Computed values

formula; space group; theory; remark; SiO2–SnO2 mixing energy (Fd-3m endmembers as reference) [meV atom⁻¹]
tetragonal ordered Sn0.75Si0.25O2; #115; rigid-ion Morse (force field); doubtful: the cell and its end members may not have kept one structure; 24.32
cubic ordered Sn0.5Si0.5O2; #216; MACE-MPA-0 (machine-learned potential); -; 39.00